Simulation summary

## Zr<sub>4</sub>AlN<sub>3</sub> in P6<sub>3</sub>/mmc, no. 194, (10-11) facet
DFT (PBEsol) results
surface energy: 2.09 J m⁻²

## PtCo<sub>2</sub>Na<sub>2</sub>Te<sub>6</sub> in P-31m, no. 162, (2-1-12) facet, nonmagnetic calculation
r2SCAN meta-GGA results
surface energy: 0.38 J m⁻²

## GeSb<sub>2</sub>Te in R3m, no. 160, (0001) facet
r²SCAN+rVV10 results
surface energy: 0.20 J m⁻²

## Rb<sub>2</sub>Se<sub>2</sub>O<sub>7</sub> in C2/c, no. 15, (1 1 0) facet
r2SCAN meta-GGA results
surface energy: 0.21 J m⁻²

## WOF6 in Cm, (100) surface
r²SCAN+U+rVV10 results
surface energy: 0.12 J m⁻²

## AgPt<sub>4</sub>La in F-43m, no. 216, (2 1 1) facet
r2SCAN meta-GGA results
surface energy: 1.58 J m⁻²

## V<sub>2</sub>TiO<sub>3</sub> in P-3m1, no. 164, (01-13) facet
r2SCAN meta-GGA results
surface energy: 1.32 J m⁻²

## Sr3Ca2YAlSn5O18 in P21, (310) surface
r2SCAN meta-GGA results
surface energy: 1.37 J m⁻²

## BiTeSe<sub>3</sub> in P2<sub>1</sub>/m, no. 11, (1 0 -2) facet
r²SCAN+rVV10 results
remark: perhaps lowered by a distortion
surface energy: 0.15 J m⁻²

## Bi<sub>3</sub>S<sub>4</sub>Cl in P2<sub>1</sub>/m, no. 11, (1 0 1) facet
r2SCAN meta-GGA results
surface energy: 0.16 J m⁻²

## Cs3WMoN5 in R3c, (11-23) surface
r2SCAN meta-GGA results
remark: may be polar
surface energy: 0.82 J m⁻²

## SiPF7 in R3m, (10-10) surface
r²SCAN+rVV10 results
surface energy: 0.10 J m⁻²

## defect chalcopyrite magnesium gallium selenide, (1 0 2) facet
r²SCAN+rVV10 results
surface energy: 0.67 J m⁻²

## ScGaTeO6 in P42nm, (101) surface
r2SCAN meta-GGA results
surface energy: 1.36 J m⁻²

## In<sub>3</sub>BiTe<sub>2</sub> in P-3m1, no. 164, (10-12) facet
r²SCAN+rVV10 results
remark: perhaps lowered by a distortion
surface energy: 0.58 J m⁻²

## Co<sub>2</sub>FeSi<sub>6</sub> in P-3m1, no. 164, (10-13) facet
r2SCAN meta-GGA results
surface energy: 1.93 J m⁻²

## ReTa<sub>5</sub>Cs<sub>6</sub>OCl<sub>2</sub>F<sub>32</sub> in P1, no. 1, (1 0 2) facet
r²SCAN+rVV10 results
remark: perhaps lowered by a distortion
surface energy: 0.18 J m⁻²

## lithia in Pnma, no. 62, (0 1 1) facet
r2SCAN meta-GGA results
surface energy: 0.83 J m⁻²

## Mg<sub>6</sub>Ca<sub>3</sub>Ge<sub>2</sub>Si<sub>3</sub> in P6<sub>3</sub>/m, no. 176, (11-20) facet
r2SCAN meta-GGA results
remark: perhaps lowered by a distortion
surface energy: 0.89 J m⁻²

## W<sub>3</sub>Ta<sub>2</sub>Si<sub>10</sub> in C2/m, no. 12, (1 1 -1) facet
r2SCAN meta-GGA results
surface energy: 2.27 J m⁻²

## Ti<sub>5</sub>Si<sub>3</sub>C in P6<sub>3</sub>/mcm, no. 193, (11-22) facet
r2SCAN meta-GGA results
surface energy: 2.18 J m⁻²

## tetragonal YOF in P4/nmm, (001) surface
r2SCAN meta-GGA results
surface energy: 1.01 J m⁻²

## Ta<sub>4</sub>SrO<sub>11</sub> in P6<sub>3</sub>22, no. 182, (11-20) facet
r2SCAN meta-GGA results
surface energy: 1.17 J m⁻²

## MgCu<sub>2</sub>Te<sub>2</sub> in R-3m, no. 166, (01-12) facet
r²SCAN+rVV10 results
surface energy: 0.53 J m⁻²

## LaLu(BO3)2 in P21/m, (001) surface
r2SCAN meta-GGA results
surface energy: 0.78 J m⁻²

## IrThSb<sub>3</sub> in Pbcm, no. 57, (2 1 0) facet
r2SCAN meta-GGA results
surface energy: 0.84 J m⁻²

## SnAu<sub>3</sub>KSi<sub>2</sub>Te<sub>6</sub> in P312, no. 149, (21-30) facet
r²SCAN+rVV10 results
surface energy: 0.32 J m⁻²

## GaPt<sub>7</sub> in Fm-3m, no. 225, (2 1 1) facet
r2SCAN meta-GGA results
surface energy: 1.77 J m⁻²

## NbTiAgBaO<sub>6</sub> in F-43m, no. 216, (2 1 1) facet
r2SCAN meta-GGA results
surface energy: 0.87 J m⁻²

## Co<sub>2</sub>Fe<sub>6</sub>Mn in C2/m, no. 12, (5 3 -1) facet
r2SCAN meta-GGA results
surface energy: 2.58 J m⁻²

## Ni<sub>4</sub>H<sub>3</sub> in Cmmm, no. 65, (0 2 1) facet
r2SCAN meta-GGA results
surface energy: 1.54 J m⁻²

## GaInSe<sub>3</sub> in Cm, no. 8, (3 1 0) facet
r²SCAN+rVV10 results
surface energy: 0.49 J m⁻²